Calculated properties

## Au₂CsPSe₄ (I222), under 1.5 GPa pressure
GGA-PBEsol results
remark: without LO-TO splitting
highest Γ-point phonon frequency: 420 cm⁻¹